DFT results

1. FeNi6 in R-3, (10-11) surface, 12.3 Å film: PBEsol+DMFT largest persistent d-electron local moment in the paramagnet 2.587 μB, max. d-shell μ_inst 2.782 μB
2. Mn2Co4AlSn in No. 12: PBEsol+DMFT largest persistent d-electron local moment in the paramagnet 3.371 μB, max. d-shell μ_inst 3.561 μB
3. MnFe3CoPd2Ni in No. 12: PBEsol+DMFT largest persistent d-electron local moment in the paramagnet 3.447 μB, max. d-shell μ_inst 3.623 μB
4. Sc2PtPdGa4 in Amm2, (010) surface, 6.3 Å film: PBEsol+DMFT largest persistent d-electron local moment in the paramagnet 0.018 μB, max. d-shell μ_inst 0.764 μB, quasiparticle mass enhancement 1/Z 1.002